Calculated properties

| Formula | Symmetry | Case | Theory | Result |
|---|---|---|---|---|
| cubic Ge1 Lu1 Na1 | F4̄3m | temperature: 300, grain: 50 | r²SCAN | largest principal value of the r2SCAN BTE lattice thermal conductivity tensor at 300 K 9.48 W m⁻¹ K⁻¹; worst-direction phonon thermal conductivity k_ph at 300 K (Boltzmann transport, r2SCAN) 9.48 W m⁻¹ K⁻¹; lattice thermal conductivity anisotropy ratio κ_max/κ_min at 300 K (BTE, r2SCAN) 1.00; average LTC at 300 K excluding isotope scattering, from r2SCAN Boltzmann transport calculations 9.52 W m⁻¹ K⁻¹; average relative linewidth ⟨Γ/ω⟩ at 300 K from the r2SCAN phonon Boltzmann equation 2.0 %; proportion of κ_L due to wave-like phonon tunnelling at 300 K (Boltzmann equation, r2SCAN) 1 % |
| monoclinic Li1 P5 Si2 | C2/m | temperature: 300 | r²SCAN+rVV10 | largest principal value of the r2SCAN BTE lattice thermal conductivity tensor at 300 K 32.95 W m⁻¹ K⁻¹; κ_lat along the lowest-conductivity axis (T = 300 K, r2SCAN+rVV10) 2.44 W m⁻¹ K⁻¹; κ_L,max/κ_L,min (r2SCAN+vdW, 300 K) 13.5; average LTC at 300 K excluding isotope scattering, from r2SCAN Boltzmann transport calculations 14.05 W m⁻¹ K⁻¹; mean fractional phonon linewidth ⟨Γ/ω⟩ at T = 300 K from vdW-corrected r²SCAN 1.2 %; proportion of κ_L due to wave-like phonon tunnelling at 300 K (Boltzmann equation, r2SCAN) 1 % |
| Li2NiF6 | P-31m | temperature: 300 | r²SCAN+U | largest principal value of the r2SCAN BTE lattice thermal conductivity tensor at 300 K 3.72 W m⁻¹ K⁻¹; worst-direction phonon thermal conductivity k_ph at 300 K (Boltzmann transport, r2SCAN) 2.85 W m⁻¹ K⁻¹; lattice thermal conductivity anisotropy ratio κ_max/κ_min at 300 K (BTE, r2SCAN) 1.31; average LTC at 300 K excluding isotope scattering, from r2SCAN Boltzmann transport calculations 3.16 W m⁻¹ K⁻¹; mean phonon Γ/ω (r2SCAN, 300 K) 5.5 %; phonon mean free path at which the normalized cumulative κ_L reaches 0.5 (BTE with r2SCAN, T = 300 K) 7.9 nm |
| delafossite AgRhO2 | R-3m | temperature: 300 | r²SCAN | largest principal value of the r2SCAN BTE lattice thermal conductivity tensor at 300 K 72.93 W m⁻¹ K⁻¹; worst-direction phonon thermal conductivity k_ph at 300 K (Boltzmann transport, r2SCAN) 39.47 W m⁻¹ K⁻¹; lattice thermal conductivity anisotropy ratio κ_max/κ_min at 300 K (BTE, r2SCAN) 1.85; average LTC at 300 K excluding isotope scattering, from r2SCAN Boltzmann transport calculations 62.37 W m⁻¹ K⁻¹; average relative linewidth ⟨Γ/ω⟩ at 300 K from the r2SCAN phonon Boltzmann equation 0.7 %; proportion of κ_L due to wave-like phonon tunnelling at 300 K (Boltzmann equation, r2SCAN) 0.0 % |